HSE06 gives BiGePt2 (100) (space group No. 57) (7.8-Å-thick slab) a calculated energy gap of 0.00 eV.
WC gives Sr2Si2S3O3 (space group Fmmm) a calculated energy gap of 0.00 eV.
r2SCAN predicts that the (100) surface of Nb2TiMoC4 (space group I-4m2) (6.6 Å film) has a calculated energy gap of 0.00 eV.
HSE06 predicts that Pt4Si (100) (space group No. 129) (3.9-Å-thick slab) has a calculated energy gap of 0.00 eV.
HSE06 gives Cd2S4SeZn3 (space group No. 1) a calculated energy gap of 2.53 eV.
AM05 gives HfMn6Sn6 (10-11) (space group No. 191) (4.1-Å-thick slab) a calculated energy gap of 0.00 eV.
rSCAN predicts that GeSi2Sn (space group No. 10) has a calculated energy gap of 0.00 eV.
mBEEF gives As4BeMgSn2 (space group No. 82) a calculated energy gap of 0.90 eV.
HSE06 gives Pd7Ti (100) (space group No. 139) (3.9-Å-thick slab) a calculated energy gap of 0.00 eV.
GW (G₀W₀@PBEsol) predicts that Mo2STe3 (space group No. 12) has a calculated energy gap of 0.83 eV.
HSE06 predicts that Nb4W5 (100) (space group No. 139) (9.6-Å-thick slab) has a calculated energy gap of 0.00 eV.
HSE06 predicts that MoNbW4 (010) (space group No. 35) (13.4-Å-thick slab) has a calculated energy gap of 0.00 eV.